DFT results

| Crystal | Space group | Case | Method | Remark | Result |
|---|---|---|---|---|---|
| monoclinic (P21/c) HfO2 with Be on 3.12% of the cation sites and compensating vacancies on 1.56% of the O sites | - | clamped to the polar phase's (111) plane at +2% biaxial strain, in its own lowest orientation, one quasi-random Hf31BeO63 cell | DFT (PBEsol) | not checked against measurements | pseudocubic short-axis length 4.918 Å; intermediate edge length of the pseudocubic cell 5.101 Å; longest edge of the pseudocubic cell 5.302 Å |
| N vacancy in the near-interface region of Si3N4 on polar-face GaN | - | 1.2 Å into the amorphous Si3N4 from interface 1, the Ga face, (0001), of GaN against Si3N4, total charge +2, reaction: H in the N vacancy → the vacancy + H on a nearby anion | r2SCAN + harmonic transition-state theory | one path at one site in one model; a higher saddle may be missing; more than one step, with one saddle converged; only H's modes are counted, with one too many at the saddle; no tunnelling; not checked against measurements | forward kinetic isotope effect, k_H/k_D, at 125 °C 0.5; forward kinetic isotope effect, k_H/k_D, at 400 °C 0.7 |
| gaseous HfBr3⁻ | - | singlet, anion of: hafnium tribromide | ωB97X-D3(BJ) | - | Hirshfeld charge on Hf -0.05 e; partial charge per Br atom (Hirshfeld) -0.32 e |
| polar orthorhombic (Pca21) HfO2 with Ti on 6.25% of the cation sites | - | (001) film at -1% biaxial strain, one quasi-random Hf30Ti2O64 cell, lowest unconstrained path found for polarization reversal in 32 formula units | DFT (r2SCAN) | not checked against measurements | energy barrier to polarisation reversal, ΔE_b 33.1 meV per formula unit |
| Al-rich (1 0 0) antiphase boundary with displacement vector 1/2[1 -1 1] in CsCl-type ScAl | - | - | RPBE | not checked against measurements | APB energy, Al-rich limit (μ_Al of elemental Al) 0.482 J m⁻² |
| the reaction Al(CH3CH(CH2)CH3)2Cl* → Al(CH3CH(CH2)CH3)Cl* + CH3CH(CH2)CH3* on Al-terminated θ-CuAl2(001) | - | - | rev-vdW-DF2 | - | Al-C separation at the saddle point for the dissociating bond 2.61 Å; modulus of the imaginary harmonic frequency of the transition structure on a rigid slab 64 cm⁻¹; Q_ads^TS (Bader, net) -0.61 e; E_ZPE(TS) − E_ZPE(IS) -0.01 eV |
| Ti adatom on free-standing graphene with a hexavacancy (one six-membered ring missing) whose 6 rim atoms are replaced by O | - | - | r2SCAN+rVV10 | not checked against measurements; the atom falls into the opening, which then holds it | cross-layer diffusion barrier starting at the landing site 0.00 eV |
| bare (111) surface of Cu2O | - | ordered monolayer of the thiol C11H22S (R-SH → RS* + H*, R = undec-10-enyl, H* on a surface anion) | rev-vdW-DF2 | this kind of calculation missed its lab check; a non-stoichiometric surface may be more stable; at one density or more, the molecules pull a cation off the surface, and may etch it; at one density or more, includes a rearrangement of the surface | energetically most favourable coverage on a per-molecule basis, of 3.23 and 4.84 3.23 molecules/nm² |
| the fcc Rh(111) / one sheet of graphene / fcc Rh(111) junction | - | listed from the bottom up, matched at 13:16:13 surface cells, strained by up to 0.8%, each crystal's close-packed rows turned from the last one's by 14° then 14°, the two leads aligned, taking the sheet's zigzag rows | PBEsol + Landauer transport | the same calculation in r2SCAN missed its lab check on sharp joins of pure metals; an idealized interface; a layer is distorted or partly rebuilt | RA product 1.44 fΩ m²; 1 − T̄ (T̄ = mean electron transmission probability) 75.9 %; ballistic Landauer conductance per unit area 0.5276 ×10¹⁵ S/m² |
| Cd-doped InP (F-43m, 6.25% of In sites substituted, 1.2×10²¹ cm⁻³) | - | neutral dopants in a periodic supercell, lattice constants fixed at the undoped r2SCAN+rVV10 values, without SOC | LAK on r2SCAN geometries | not checked against measurements | ratio of free-hole concentration to dopant concentration 1 |
| Si–Si bond-breaking reaction between water and Si(GeH3)2(OH)-SiH3 (a cluster representing SiGe) under aqueous conditions | - | 3 additional explicit water molecules, pure water, associative pathway, not the lowest one found | PBE0-D3(BJ)/SMD//B3LYP-D4 | this method missed its lab check | ΔG‡(25 °C, largest rise from reactants or any earlier minimum) 110.5 kJ mol⁻¹ |
| Mo((CH3)3CN)2(CH3NCH2)(N(CH3)2) adsorbed on Mo(110) | - | - | rev-vdW-DF2 | - | adsorbate net charge from Bader charge analysis -1.60 e; work function change upon adsorption at one adsorbate per 1.75 nm² -1.18 eV; harmonic ν_max of the adsorbate 3069 cm⁻¹ |
| silicon–bromine bond cleavage by HF in aqueous media on a halogen-etched silicon surface modeled as a Si(SiH3)3–Br cluster | - | extra explicit waters: 2, etchant: 1 M, mechanism: associative | ωB97M-V/SMD//B3LYP-D4 | this method missed its lab check | gas-phase electronic energy term in the Gibbs free energy barrier ΔG‡ at 25 °C 59.0 kJ mol⁻¹; continuum solvation term of the activation Gibbs energy ΔG‡ at 25 °C -78.8 kJ mol⁻¹; vibrational zero-point term in the activation Gibbs energy at T = 25 °C 10.8 kJ mol⁻¹; ΔH‡_thermal (25 °C, excl. ZPE) -2.0 kJ mol⁻¹; entropic barrier −TΔS‡ at 25 °C 54.8 kJ mol⁻¹ |
| LaNi2Ge2 | I4/mmm | r2SCAN structure | LAK + Boltzmann transport with a constant mean free path | not checked against measurements | transverse orbital magnetoresistance Δρ/ρ at Bλ = 100 T nm (averaged over three axes) 0.94 %; transverse orbital magnetoresistance Δρ/ρ at Bλ = 1000 T nm (averaged over three axes) 21 %; three-axis-averaged longitudinal orbital magnetoresistance at Bλ = 100 T·nm 0.33 %; three-axis-averaged longitudinal orbital magnetoresistance at Bλ = 1000 T·nm 7.5 % |
| non-crystalline In–Ga–Zn oxide with [In]:[Ga]:[Zn] = 10:1:1 | - | O atom (bonded to 5 In; to 4 In without the defect; 3.86 Å from the defect) at interstitial H (charge +1; as a hydroxyl; nearest metals Ga at 2.4 Å, In at 2.6 Å, In at 2.9 Å, In at 3.1 Å and In at 3.3 Å) | DFT (r2SCAN) | such values missed their lab check; a learned potential made the glass; includes a lasting rearrangement of the glass; the sign means little, as η is near 1 | ¹⁷O QCC (C_Q) -1.38 MHz; asymmetry η_Q of the quadrupole coupling tensor 0.92 |
| the reaction NH3* → NH2* + H* on Ir(111) precovered with 13.6 F per nm² | - | 1.03 nm² cell | r2SCAN+rVV10//rev-vdW-DF2 | the same calculation in rev-vdW-DF2 missed its lab check on clean surfaces' barriers | intrinsic activation energy of the surface step, from the adsorbed reactant 2.42 eV; E_a of the reverse step, with the products adsorbed apart as the reference 0.96 eV; ΔE_a,app (covered − clean), with gas-phase reference states -0.93 eV |
| the transition state of the gas-phase protolysis MoF6 + HCl → MoClF5 + HF | - | singlet path | ωB97X-D3(BJ) | - | imaginary-mode wavenumber (magnitude) 578 cm⁻¹; net charge of the first reactant fragment from Hirshfeld population analysis -0.03 e |
| monoclinic HfO2 | P21/c | In on Hf's site, charge +1, spin 1, about C1 symmetry, nucleus: Hf with 7 O at 2.07 to 2.19 Å, 3.7 Å from the atom with the most spin | r2SCAN on HSE06 geometries | a lower, rearranged state exists | atomic spin population (Voronoi partitioning) -0.017 electrons |
| elementary step Al(CH3)Cl2* + * → AlCl2* + CH3* on Al-terminated Al3Ta(110) | - | - | RPBE//rev-vdW-DF2 | this method puts whole depositions too far uphill | Δ_rE for separately adsorbed species 0.54 eV |
| Al(C2H5)3 adsorbed on Al-terminated RuAl(100) precovered with 2.5 acac per nm² | - | 1.61 nm² cell, acac: acetylacetonate | rev-vdW-DF2 | this method missed its lab check on clean surfaces | adsorption energy (negative values indicate binding) -1.17 eV |
| non-crystalline In–Ga–Zn oxide with [In]:[Ga]:[Zn] = 1:3:6 | - | Zn atom (neighbours O at 1.95, 1.96 and 1.97 Å; H at 1.64 Å; nearest metal Zn at 2.77 Å; 1.64 Å from the defect) at interstitial H (charge -1; as H on metal; nearest metals Zn at 1.6 Å, Zn at 1.7 Å, Ga at 2.3 Å, Zn at 2.9 Å and Zn at 3.0 Å) | HSE06 on r2SCAN geometries | such values missed their lab check; a learned potential made the glass; usually not the lowest form at this charge | nuclear quadrupole coupling constant C_Q of ⁶⁷Zn 19.3 MHz; asymmetry η_Q of the quadrupole coupling tensor 0.37 |
| amorphous SiO2 with 4.1 OH per nm², carrying the product of O-H* + Mo(cht)(CO)3 → O-Mo(CO)3(cht·H)* | - | H2 adsorbed, 1.45 nm² supercell | transition-state theory on ωB97M-V//r2SCAN+rVV10 | not checked against measurements; one patch of a glass that a learned potential made; the slab has a lower form | Arrhenius activation energy of molecular desorption at 250 °C 0.09 eV; log10 of the molecular desorption rate constant in s⁻¹ at 150 °C 12.3; log10 of the molecular desorption rate constant in s⁻¹ at 250 °C 12.5; log10 of the molecular desorption rate constant in s⁻¹ at 350 °C 12.6; log10 of the molecular desorption rate constant in s⁻¹ at 450 °C 12.7 |
| (0001)-oriented AlN with NH2 (θ = 0.75) and NH3 (θ = 0.25) on separate top Al atoms, after Br-for-NH2 substitution at an areal density of 3.0 × 10¹⁴ cm⁻² | - | removal of one surface atom as AlBr3(g), 1.00 nm² surface cell | HSE06//r2SCAN+rVV10 | not checked against measurements; a rebuilt layer, which a real surface needn't reach; an upper bound; the polar slab has an unscreened field | lowest-energy removal cost among the sites examined, any ligands taken off the surface 5.05 eV |
| the gas-phase dissociative electron attachment e⁻ + Ir(allyl)(CO)3 → Ir(CO)3⁻ + allyl | - | - | B2GP-PLYP-D3(BJ)//ωB97X-D3(BJ) | not checked against measurements | thermodynamic threshold energy at 0 K 0.28 eV |